Calculated properties

ordered NaTaSe1.5S0.5 [#156], +2% biaxial strain in the (0001) plane; HSE06 hybrid DFT; unit-cell edge length a 3.546 Å; unit-cell parameter c 14.62 Å; crystal density 7.061 g/cc; average nearest-neighbor distance ⟨dNN⟩ 2.659 Å; shortest bond length from Se to its first coordination sphere 2.613 Å; maximum first-shell Se–neighbour separation r_max 2.936 Å
NdNi4Cu [#65], +1.5% biaxial strain in the (001) plane; DFT (PBEsol); unit-cell edge length a 4.899 Å; b 8.596 Å; unit-cell parameter c 3.913 Å; crystal density 8.921 g/cc; average nearest-neighbor distance ⟨dNN⟩ 2.474 Å; maximum first-shell Nd–neighbour separation r_max 3.154 Å
HfAu2 [#139], at 9 GPa; r2SCAN meta-GGA; unit-cell edge length a 3.487 Å; unit-cell parameter c 8.604 Å; crystal density 18.18 g/cc; average nearest-neighbor distance ⟨dNN⟩ 2.849 Å; shortest bond length from Hf to its first coordination sphere 2.855 Å; maximum first-shell Hf–neighbour separation r_max 2.862 Å; vs experimental value: HfAu2 (MoSi2 type, I4/mmm) at ambient pressure: a = 3.52 Å
AlGaN2 [P3m1], +1.2% uniaxial strain along [0001]; DFT (PBEsol); unit-cell edge length a 3.139 Å; unit-cell parameter c 5.157 Å; crystal density 4.706 g/cc; average nearest-neighbor distance ⟨dNN⟩ 1.915 Å; shortest bond length from N to its first coordination sphere 1.907 Å; maximum first-shell N–neighbour separation r_max 1.972 Å